With LAK, we obtain for MgMnGe (P4/nmm) (-2.25% uniaxial strain along [001], other dimensions held) a computed band gap of 0.00 eV.
With rSCAN, we obtain for GaBP2 (R3m) (under uniaxial strain of +0.5% in the [0001] direction) a computed band gap of 0.66 eV.
With WC, we obtain for AlH2F (P4/mmm) a computed band gap of 2.15 eV.
With HSE06, we obtain for YScInN3 (P3m1) (+3% biaxial strain in the (0001) plane, other dimensions held) a computed band gap of 2.31 eV.